Computed values

P atom occupying an Ru site in amorphous Ru46W28N26, mean of the per-site values
functional: RPBE on r2SCAN geometries
remark: not checked against measurements; a learned potential made the glass; only 1 site gave a value; sites were chosen for an easy hop of the host's atom
barrier to hop into a neighbouring Ru vacancy: 0.60 eV

Nb atom occupying an Ru site in amorphous Ru50Ti50, mean of the per-site values
functional: RPBE on r2SCAN geometries
remark: not checked against measurements; a learned potential made the glass; only 2 sites gave a value; sites were chosen for an easy hop of the host's atom
barrier to hop into a neighbouring Ru vacancy: 0.50 eV